## terbium dysprosium silver oxide TbDyAg2O4 in P-3m1
r²SCAN results
density-of-states mass of conduction electrons: 0.64 m_e
N_C (300 K): 1.3e+19 cm^-3
gap to the next-higher conduction band: 1.08 eV
effective hole mass: 2.4 m_e
m_dh*: 12 m_e
valence band effective density of states N_v at 300 K: 1.1e+21 cm^-3

## iron scandium osmium oxide Fe2ScOsO8 in Cmmm
r²SCAN+U results
density-of-states mass of conduction electrons: 1.2 m_e
N_C (300 K): 3.3e+19 cm^-3
spacing of the two lowest conduction bands in the spin channel of the CBM: 0.24 eV
effective hole mass: 2.1 m_e
m_dh*: 3.0 m_e
valence band effective density of states N_v at 300 K: 1.3e+20 cm^-3

## nickel pyrovanadate (Ni2V2O7) in P21/c
r²SCAN+U results
density-of-states mass of conduction electrons: 7.0 m_e
N_C (300 K): 4.7e+20 cm^-3
spacing of the two lowest conduction bands in the spin channel of the CBM: 0.00 eV
effective hole mass: 6.9 m_e
m_dh*: 6.1 m_e
valence band effective density of states N_v at 300 K: 3.7e+20 cm^-3

## CuFe(PO4)2 in R3
r²SCAN+U results
density-of-states mass of conduction electrons: 7.5 m_e
N_C (300 K): 5.1e+20 cm^-3
spacing of the two lowest conduction bands in the spin channel of the CBM: 0.00 eV
energy separation to the opposite-spin conduction band minimum: 0.08 eV
effective hole mass: 3.3 m_e
m_dh*: 5.6 m_e

## Ag1 O8 Se2 Zn1 in C2/m
r²SCAN results
density-of-states mass of conduction electrons: 4.4 m_e
N_C (300 K): 2.3e+20 cm^-3
spacing of the two lowest conduction bands in the spin channel of the CBM: 2.29 eV
effective hole mass: 2.0 m_e
m_dh*: 2.0 m_e
valence band effective density of states N_v at 300 K: 6.9e+19 cm^-3

## sodium vanadium iodide Na6VI8 in Fm-3m
r²SCAN+U+rVV10 results
density-of-states mass of conduction electrons: 2.5 m_e
N_C (300 K): 1e+20 cm^-3
spacing of the two lowest conduction bands in the spin channel of the CBM: 0.06 eV
effective hole mass: 20 m_e
m_dh*: 13 m_e
valence band effective density of states N_v at 300 K: 1.2e+21 cm^-3

## cesium neptunium chloride CsNpCl6 in R-3m
r²SCAN+rVV10 results
density-of-states mass of conduction electrons: 7.3 m_e
N_C (300 K): 4.9e+20 cm^-3
spacing of the two lowest conduction bands in the spin channel of the CBM: 0.02 eV
effective hole mass: 17 m_e
m_dh*: 11 m_e
valence band effective density of states N_v at 300 K: 8.8e+20 cm^-3

## francium copper aluminum fluoride FrCuAlF6 in Imma
r²SCAN results
density-of-states mass of conduction electrons: 16 m_e
N_C (300 K): 1.6e+21 cm^-3
spacing of the two lowest conduction bands in the spin channel of the CBM: 3.53 eV
m_dh*: 29 m_e
valence band effective density of states N_v at 300 K: 3.8e+21 cm^-3
energy offset ΔE to the next same-spin valence band: 0.71 eV

## At1 Bi1 Na2 O6 in P21/c
r²SCAN results
density-of-states mass of conduction electrons: 0.51 m_e
N_C (300 K): 9e+18 cm^-3
gap to the next-higher conduction band: 0.04 eV
effective hole mass: 1.2 m_e
m_dh*: 4.3 m_e
valence band effective density of states N_v at 300 K: 2.2e+20 cm^-3

## calcium technetium oxide CaTcO4 in I41/a
r²SCAN results
density-of-states mass of conduction electrons: 5.1 m_e
N_C (300 K): 2.9e+20 cm^-3
spacing of the two lowest conduction bands in the spin channel of the CBM: 0.40 eV
effective hole mass: 8.6 m_e
m_dh*: 17 m_e
valence band effective density of states N_v at 300 K: 1.8e+21 cm^-3

## K2SbCl5 in P21/c
r²SCAN+rVV10 results
density-of-states mass of conduction electrons: 3.3 m_e
N_C (300 K): 1.5e+20 cm^-3
gap to the next-higher conduction band: 0.05 eV
effective hole mass: 5.0 m_e
m_dh*: 7.3 m_e
valence band effective density of states N_v at 300 K: 5e+20 cm^-3

## BaCdO2 in Pnma
r²SCAN results
density-of-states mass of conduction electrons: 0.33 m_e
N_C (300 K): 4.8e+18 cm^-3
gap to the next-higher conduction band: 1.35 eV
effective hole mass: 1.7 m_e
m_dh*: 3.9 m_e
valence band effective density of states N_v at 300 K: 2e+20 cm^-3

## barium manganese oxide Ba5Mn5O14 in Ama2
r²SCAN+U results
density-of-states mass of conduction electrons: 12 m_e
N_C (300 K): 1e+21 cm^-3
spacing of the two lowest conduction bands in the spin channel of the CBM: 0.00 eV
effective hole mass: 7.9 m_e
m_dh*: 5.6 m_e
valence band effective density of states N_v at 300 K: 3.3e+20 cm^-3

## C20H10Cl2N2 in C2/c
r²SCAN+rVV10 results
density-of-states mass of conduction electrons: 3.6 m_e
N_C (300 K): 1.7e+20 cm^-3
gap to the next-higher conduction band: 0.00 eV
effective hole mass: 3.0 m_e
m_dh*: 6.3 m_e
valence band effective density of states N_v at 300 K: 4e+20 cm^-3

## cesium cerium telluride CsCeTe2 in P63/mmc
r²SCAN+rVV10 results
density-of-states mass of conduction electrons: 21 m_e
N_C (300 K): 2.4e+21 cm^-3
spacing of the two lowest conduction bands in the spin channel of the CBM: 0.00 eV
m_dh*: 26 m_e
valence band effective density of states N_v at 300 K: 3.4e+21 cm^-3
energy offset ΔE to the next same-spin valence band: 0.00 eV

## Br1 In1 O4 Y2 in Cmcm
r²SCAN results
density-of-states mass of conduction electrons: 0.42 m_e
N_C (300 K): 6.8e+18 cm^-3
gap to the next-higher conduction band: 1.00 eV
effective hole mass: 2.7 m_e
m_dh*: 5.2 m_e
valence band effective density of states N_v at 300 K: 3e+20 cm^-3

## KLiInAs2 in C2/m
r²SCAN+rVV10 results
density-of-states mass of conduction electrons: 0.22 m_e
N_C (300 K): 2.6e+18 cm^-3
gap to the next-higher conduction band: 0.72 eV
effective hole mass: 0.28 m_e
m_dh*: 0.82 m_e
valence band effective density of states N_v at 300 K: 1.9e+19 cm^-3

## cubic perovskite cesium cadmium fluoride
r²SCAN results
density-of-states mass of conduction electrons: 0.43 m_e
N_C (300 K): 7e+18 cm^-3
gap to the next-higher conduction band: 3.87 eV
effective hole mass: 1.1 m_e
m_dh*: 7.0 m_e
valence band effective density of states N_v at 300 K: 4.7e+20 cm^-3

## barium lanthanum yttrium sulfide Ba3LaYS6 in R-3c
r²SCAN+rVV10 results
density-of-states mass of conduction electrons: 5.3 m_e
N_C (300 K): 3e+20 cm^-3
gap to the next-higher conduction band: 0.27 eV
effective hole mass: 3.0 m_e
m_dh*: 5.7 m_e
valence band effective density of states N_v at 300 K: 3.4e+20 cm^-3

## Mg(ClO2)2·6H2O in P42/nmc
r²SCAN+rVV10 results
density-of-states mass of conduction electrons: 2.3 m_e
N_C (300 K): 8.7e+19 cm^-3
gap to the next-higher conduction band: 0.00 eV
effective hole mass: 36 m_e
m_dh*: 30 m_e
valence band effective density of states N_v at 300 K: 4e+21 cm^-3

## Ba2Ni3O8 in C2/m
r²SCAN+U results
density-of-states mass of conduction electrons: 7.1 m_e
N_C (300 K): 4.7e+20 cm^-3
gap to the next-higher conduction band: 0.05 eV
effective hole mass: 3.7 m_e
m_dh*: 6.3 m_e
valence band effective density of states N_v at 300 K: 3.9e+20 cm^-3

## lanthanum neptunium oxide La2NpO6 in C2/m
r²SCAN results
density-of-states mass of conduction electrons: 9.1 m_e
N_C (300 K): 6.9e+20 cm^-3
spacing of the two lowest conduction bands in the spin channel of the CBM: 0.25 eV
energy separation to the opposite-spin conduction band minimum: 0.45 eV
effective hole mass: 2.8 m_e
m_dh*: 4.3 m_e

## S8 Sb3 Ti1 Tl3 in R-3m
r²SCAN+rVV10 results
density-of-states mass of conduction electrons: 0.19 m_e
N_C (300 K): 2.1e+18 cm^-3
gap to the next-higher conduction band: 0.72 eV
effective hole mass: 0.39 m_e
m_dh*: 0.92 m_e
valence band effective density of states N_v at 300 K: 2.2e+19 cm^-3

## Ge2 Hf1 O9 Sr3 in P-3m1
r²SCAN results
density-of-states mass of conduction electrons: 0.34 m_e
N_C (300 K): 4.9e+18 cm^-3
gap to the next-higher conduction band: 2.18 eV
effective hole mass: 1.9 m_e
m_dh*: 3.8 m_e
valence band effective density of states N_v at 300 K: 1.8e+20 cm^-3